DFT results

Crystal & Space group & System & Theory & Remark & Result \\
\hline
non-crystalline AlOF & - & ligand transfer F* + SiCl4 → Cl* + SiFCl3, which hands Cl to a top Al atom (originally bonded to 4 F and 2 O), 1.39 nm² surface cell & HSE06-D3(BJ)//r2SCAN+rVV10 & not checked against measurements; one site of one small amorphous model; the starting site has a lower form & adsorption energy of the reactant in the initial state, negative when bound -0.60 eV; reaction energy at infinite separation of both reactants and products -0.24 eV; reaction energy before product desorption, relative to the separated reactants -1.00 eV; product desorption energy 0.76 eV \\
InGaZnO$_4$ & P2/m, #10 & Li at the Zn position, Ga and Zn ordered in rows, charge -1, atom: Zn with 5 O at 1.96 to 2.25 Å, 3.2 Å from the defect & r²SCAN & - & ground-state Bader charge of Zn 1.34 e; Zn Bader charge variation ΔQ with respect to the perfect lattice 0.01 e \\
3R-MoS2 & R3m & Si on Mo's site & r2SCAN+rVV10 with HSE06 band edges & such peaks were too low in GaN & emission peak energy for radiative hole capture in charge state -2 0.73 eV \\
AlP & F-43m & slip by 1/2[1-10] on (110) & r²SCAN & not checked against measurements & unstable stacking-fault energy, also relaxed sideways 1734 mJ/m²; u$_{max}$/u$_{slip}$ on the γ-line, relaxed both normal to the plane and sideways 0.5 \\
Hf$_{0.5}$Zr$_{0.5}$O$_2$ in the tetragonal P42/nmc structure with Mg replacing 3.12% of the cations, charge-balanced by vacancies on 1.56% of the O sites & - & Zr$_{16}$Hf$_{15}$MgO$_{63}$ SQS supercell, one configuration, matched to the polar phase's (001) plane at +1% biaxial strain, own lowest-energy orientation & GGA-PBEsol & the same calculation in r2SCAN+rVV10 missed its lab check; the tetragonal cell is distorted, and is tetragonal only on average & tr(ε^S)/3 (static, relative) 40.9; clamped out-of-plane static dielectric constant with the c axis lying in the film plane 51.6; minimum principal static dielectric constant (clamped, constant strain) 20.8; intermediate principal low-frequency dielectric constant at constant strain, ionic plus electronic 48.8; highest principal component of the static clamped-strain permittivity 53.2 \\
amorphous InGaO_x (In/Ga = 3/1) & - & O atom (bonded to 4 In at 2.14 to 2.28 Å), defect-free, melt-quenched sample 3 & r2SCAN with semicore states & such values missed their lab check; a learned potential made the glass; the sign means little, as η is near 1 & ¹⁷O quadrupolar coupling constant C_Q 1.50 MHz \\
the reaction SiCl(CH3)3* → Si(CH3)3* + Cl* on Ir(111) & - & - & optB88-vdW//rev-vdW-DF2 & the same calculation in rev-vdW-DF2 missed its lab check & reaction barrier measured from the adsorbed reactant 0.83 eV; transition-state level on the energy profile, with the gas-phase reactant as zero 0.12 eV \\
metathesis reaction SiHCl$_3$ + Zn(C$_2$H$_5$)$_2$ → SiCl$_3$CH$_2$CH$_3$ + ZnH(C$_2$H$_5$) in the gas phase & - & - & ωB97M-V//ωB97X-D3(BJ) & not checked against measurements & Δ$_r$H(298 K) -51.3 kJ/mol; reaction Gibbs energy Δ$_r$G at 100 °C and 1 bar -49.2 kJ/mol; reaction Gibbs energy Δ$_r$G at 200 °C and 1 bar -49.1 kJ/mol; reaction Gibbs energy Δ$_r$G at 300 °C and 1 bar -49.2 kJ/mol; reaction Gibbs energy Δ$_r$G at 400 °C and 1 bar -49.4 kJ/mol \\